Calculated properties

Calculations on Mg3Zr4Si2 in Amm2 with r2SCAN yield a compression modulus of 78 GPa.